When Ti3HfC2N2 [Cmmm] (lattice parameters set to Ti3NbC2N2 values) is calculated with HISS, the calculated E_gap is 0.00 eV.
When CuPd2Sn [Fm-3m] is calculated with GGA-PBEsol, the D(E) averaged from about 0.2 eV below to about 0.2 eV above E_F is 0.390 states/eV per atom and the Fermi velocity averaged over the Fermi surface is 8.992 10⁵ m/s.
When VAg [Pmma] is calculated with r²SCAN, the volume per atom is 15.2 A^3/atom.
When WZ gallium monoarsenide is calculated with LDA (remark: doubtful: it includes the strain energy of another functional's geometry), the total energy per atom referenced to the zinc-blende (B3) structure is 11.96 meV atom⁻¹.
We ran LDA on RbLuTe2 [R-3m] and found that its E_form is -1.33 eV per atom.
We ran GGA-PBEsol on Cd2Zn3S4Se [I-4m2] and found that its volume per atom is 21.9 A^3/atom.
When Cd2GeSe4 [I-42m] (+2.4% biaxial strain in the (001) plane, other dimensions held) is calculated with GGA-PBEsol, the calculated lowest direct bandgap is 1.334 eV.
We ran GGA-PBEsol on NaLiZnS2 [P3m1] and found that its total (electronic + ionic) dielectric constant is 9.5.
When BaSbAsO6 [P312] is calculated with GGA-PBEsol, the frequency of the lowest Γ-point optical mode (negative values denote imaginary frequencies) is 93.09 1/cm, the average high-frequency dielectric constant is 3.583, the average κ_L at 300 K is 6.775 W m⁻¹ K⁻¹, the κ_lat ⊥ c at 300 K is 8.190 W m⁻¹ K⁻¹, the c-axis lattice thermal conductivity at 300 K is 3.945 W m⁻¹ K⁻¹ and the average lattice thermal conductivity of the isotopically pure crystal at 300 K is 6.810 W m⁻¹ K⁻¹.
When Ag2ZnSe4 [I4_1/a] (lattice parameters set to Ag2CdSe4 values) is calculated with HSE06, the calculated E_gap is 0.00 eV.
We ran r²SCAN on GaBNSb [P3m1] ((0001) plane strained biaxially by +2.4%) and found that its e-ph resistivity at 300 K (I ∥ ab) is 41.99 uOhm cm, its e-ph resistivity at 300 K (I ∥ c) is 99.86 uOhm cm, its electron-phonon coupling parameter is 0.355 and its mean free path of electrons at 300 K is 9.210 nm.
We ran LDA on Ga4NP3 [Amm2] and found that its E_form is -0.33 eV per atom.
We ran vdW-DF3-opt1 on Sc2PbHfO6 [R3] and found that its directional harmonic mean hole mass ⟨1/m_h*⟩⁻¹ is 8.154 mₑ, its VRH shear modulus G is 63.47 GPa, its isotropic Young's modulus in the Voigt–Reuss–Hill (VRH) scheme is 167.2 GPa, its c11 is 273.0 GPa and its c12 is 139.8 GPa.
We ran MACE-MPA-0 (machine-learned potential) on Al2Ni3As [R-3m] and found that its volume per atom is 13.1 A^3/atom.
We ran r²SCAN on Hf3TiRh2 [P4/mmm] and found that its ρλ along the c-axis is 26.09 10⁻¹⁶ Ω m².
We ran r²SCAN+SOC on VMoSb4 [Cm] and found that its volume per atom is 21.2 A^3/atom.